First-principles data

Q: What does r²SCAN on HSE06 geometries give for the Cd-Fe pair (Cd_Ga–Fe_Ga) in GaN (charge -1, spin 5/2, about Cs symmetry)?
A: The net unpaired spin on all cadmium atoms combined is 0.01 electrons, the net unpaired spin on all iron atoms combined is 3.97 electrons, the net unpaired spin on all gallium atoms combined is 0.12 electrons and the net unpaired spin on all nitrogen atoms combined is 0.89 electrons.